When the Ru(butadiene)(ethylbenzene)/H2O thermal ALD process for Ru on Ru(10-11) (doses: 10 Pa for 2 s then 100 Pa for 10 s, with 5 s purges, PhEt: ethylbenzene) is calculated with a mean-field microkinetic model on r2SCAN+rVV10//rev-vdW-DF2 (worse than guessing on published processes) (remark: this model missed its lab check; the precursor already loosens a ligand as it lands; the model has no sink for the precursor's carbon, so any that stays limits growth; no growth of Ru, with solid C favoured; that may be false, as this functional puts deposition too far uphill), the net number of Ru atoms deposited per unit area per cycle at 100 °C is 0.00 atoms/nm² and the net number of Ru atoms deposited per unit area per cycle at 200 °C is 0.0093 atoms/nm².